Computed values

[rev-vdW-DF2] surface reaction Me-amd(ads) + NH3(ads) → HMe-amd(ads) + NH2(ads) on Ru(10-11), HMe-amd: N,N'-dimethylacetamidine, Me-amd: N,N'-dimethylacetamidinate (remark: not checked against measurements): reaction energy for separately adsorbed reactants and products = 0.02 eV
[RPBE//r2SCAN+rVV10] rebonded SB step model of otherwise clean Si(001)-(2 × 1), reaction CH3* + H* → CH4(g) (recombinative desorption) at two neighbouring rebonded atoms at a step's foot (Si-CH3 and Si-H), 4.73 nm² slab cell (remark: not checked against measurements; a structure isn't fully relaxed; its electronic state is in doubt; other bonds change too; the steps were kept buckled, though a level form with spins is lower in some methods): reaction energy with products at infinite separation = 1.47 eV, reaction energy with products still adsorbed = 1.51 eV
[optB88-vdW//rev-vdW-DF2] breakdown of Rh(CH3)Cl2 already adsorbed on rhodium (111) into RhCl2* and CH3* (remark: this method puts whole depositions too far uphill): reaction energy for separately adsorbed reactants and products = -0.12 eV
[r2SCAN+rVV10] clean TiN(100), reaction [C4H9S]* + MoCl5 → Cl* + [C4H9S]MoCl4 at a full inhibitor layer of butanethiol (bound by BuSH → C4H9S* + ½ H2; 5.6 per nm²), less one molecule per cell,, lateral cell area: 1.78 nm² (remark: not checked against measurements; other bonds change too; the reference layer relaxed to a lower form): ΔE_rxn (separated reactants → separated products) = -0.44 eV
[rev-vdW-DF2//r2SCAN+rVV10] bare C54-phase TiSi2(001), reaction HfCp2Me2 → Hf(C5H5)Me2* + C5H5* (HfCp2Me2 = bis(cyclopentadienyl)dimethylhafnium), lateral cell area: 1.57 nm² (remark: not checked against measurements; other bonds change too; the slab has a lower form): reaction energy to the adsorbed products, relative to the separated reactants = -2.47 eV
[rev-vdW-DF2] the reaction CH3CH(CH)NC(CH3)O* + O* → CH3CH(C)NC(CH3)O* + OH* on Co(0001) (remark: not checked against measurements): reaction energy for separately adsorbed reactants and products = 0.18 eV
[rev-vdW-DF2//r2SCAN+rVV10] bare W(110), reaction Hf(NEtMe)4 → C12H31HfN4* + H* (by C-H scission; Hf(NEtMe)4 = tetrakis(ethylmethylamido)hafnium) at a full inhibitor layer of butanal (bound by butanal → C4H7O* + ½ H2; 4.0 per nm²), 1.48 nm² cell (remark: not checked against measurements): reaction energy to the adsorbed products, relative to the separated reactants = 1.05 eV
[HSE06-D3(BJ)//r2SCAN+rVV10] a-SiO2 slab with 4.1 surface OH per nm², reaction Ru(cymene)(chd) → Ru(cymene)* + chd (with further changes of bonds; Ru(cymene)(chd) = (1,3-cyclohexadiene)(p-cymene)ruthenium), lateral cell area: 1.45 nm² (remark: not checked against measurements; one patch of a glass that a learned potential made; the slab has a lower form): ΔE_rxn (separated reactants → separated products, surface annealed) = 0.84 eV
[optB88-vdW//rev-vdW-DF2] the reaction CH3C(CH)CH3* → CH3C(CH)CH2* + H* on Si-terminated hexagonal MoSi2(10-11) (remark: not checked against measurements): reaction energy for separately adsorbed reactants and products = -0.34 eV
[rev-vdW-DF2] conversion of adsorbed CCHCHCHCCC and adsorbed oxygen into adsorbed CCCHCHCCC and adsorbed OH on Mo(110) (remark: not checked against measurements): reaction energy for separately adsorbed reactants and products = 0.60 eV
[RPBE//rev-vdW-DF2] surface reaction SiN(ads) → N(ads) + Si(ads) on Al-terminated Al3Ti(110) (remark: not checked against measurements): reaction energy for separately adsorbed reactants and products = -0.03 eV
[optB88-vdW//r2SCAN+rVV10] a-HfO2 slab with 6.7 surface OH per nm², reaction O-H* + MoCl5 → O-MoCl4* + HCl at a full inhibitor layer of bis(dimethylamino)dimethylsilane (bound by SiMe2(NMe2)2 + H* → SiC4H12N* + C2H7N; 1.7 per nm²), lateral cell area: 1.19 nm² (remark: not checked against measurements; includes a rearrangement of the surface; one patch of a glass that a learned potential made): ΔE_rxn (separated reactants → separated products) = -0.11 eV
[RPBE//rev-vdW-DF2] the reaction SiF3I* → SiF3* + I* on Ni/Si-terminated NiSi(010) (axes b < a < c) (remark: not checked against measurements): reaction energy for separately adsorbed reactants and products = -1.02 eV
[rev-vdW-DF2] RuI2* dissociation to RuI* + I* over the Ru/Si-terminated CsCl-type RuSi(110) slab (remark: this method puts whole depositions too far uphill): reaction energy for separately adsorbed reactants and products = 0.50 eV
[rev-vdW-DF2] the reaction Ir(CH2CHCHCH2)* → Ir(CH2CHCCH2)* + H* on Ir(111) (remark: this method puts whole depositions too far uphill): reaction energy for separately adsorbed reactants and products = 0.17 eV
[r2SCAN+rVV10//rev-vdW-DF2] reaction SiH2SiH2* → 2 SiH2* on Si-terminated tetragonal WSi2(112) (remark: not checked against measurements): reaction energy for separately adsorbed reactants and products = -0.31 eV
[r2SCAN+rVV10//rev-vdW-DF2] elementary step cyclo[CH2CH2CHCHCH]* → c-C5H6* + H* on RhAl(110) (Al/Rh termination) (remark: not checked against measurements): reaction energy for separately adsorbed reactants and products = -0.53 eV
[rev-vdW-DF2//r2SCAN+rVV10] a-Al2O3 slab with 7.2 surface OH per nm², reaction [CH3S]* + MoCl5 → Cl* + [CH3S]MoCl4 at a full inhibitor layer of methanethiol (bound by MeSH + OH* → CH3S* + H2O; 4.5 per nm²), lateral cell area: 1.11 nm² (remark: not checked against measurements; one patch of a glass that a learned potential made; the slab has a lower form): ΔE_rxn (separated reactants → separated products) = -0.85 eV
[rev-vdW-DF2] dissociation step Mo(NH)F2(ad) → MoF2(ad) + NH(ad) on β-Mo2N(001) with mixed Mo/N termination (remark: this method puts whole depositions too far uphill): reaction energy for separately adsorbed reactants and products = 0.12 eV
[PBE0-D3(BJ) on r2SCAN+rVV10 geometries] AlN in the amorphous state, reaction Al-N + H2O → Al-OH + H-N of one molecule with one Al-N bond, for one 2.04 Å bond chosen for a low-energy transition state, attacked Al bonded to 4 N, leaving N bonded to 4 Al at 87°, 114° and 116° to that bond (remark: the same calculation in r2SCAN+rVV10 missed its lab check on reaction energies; a learned potential made the glass; other bonds change too; the search is unsure in glasses with a metal): ΔE_rxn (vs. free molecule + empty glass, negative = favourable) = -1.22 eV
[HSE06-D3(BJ)//r2SCAN+rVV10] hydroxylated m-ZrO2(-111) with 4.5 bridging OH/nm², reaction O-H* + Ru(tmm)(CO)3 → O-Ru(CO)3(tmm·H)* (Ru(tmm)(CO)3 = tricarbonyl(trimethylenemethane)ruthenium) at a full inhibitor layer of butanal (bound by butanal + H* → C4H9O*; 3.0 per nm²), lateral cell area: 1.33 nm² (remark: not checked against measurements): reaction energy to the adsorbed products, relative to the separated reactants = 0.99 eV
[rev-vdW-DF2] decomposition of surface-bound SiI2N(CH3)2 to surface-bound N(CH3)2 and SiI2 on silicon-terminated TaSi2(10-12) (remark: not checked against measurements): reaction energy for separately adsorbed reactants and products = 0.01 eV
[optB88-vdW//rev-vdW-DF2] step Al(acac)(CH3)2_ads → Al(CH3)2_ads + acac_ads on the Al/Co-terminated CoAl(110) slab, acac: acetylacetonate (remark: this method puts whole depositions too far uphill): reaction energy for separately adsorbed reactants and products = 0.70 eV
[rev-vdW-DF2//r2SCAN+rVV10] Si0.5Ge0.5(100)-(2×1), with one Cl on each dimer atom, etch step (*Si)GeCl3 → *SiCl + GeCl2(g) (GeCl2 leaving; once the site has reacted with 2 Cl2), initial bond lengths at one Ge site: Ge–Cl 2.17, 2.17, 2.17 Å, Ge–Si 2.52 Å, cell area 1.22 nm² (remark: not checked against measurements; includes the strain of a crowded layer; one random arrangement of the alloy): reaction energy (to separated products), optimal site found = -0.48 eV, ΔE_rxn (to adsorbed products) = -0.73 eV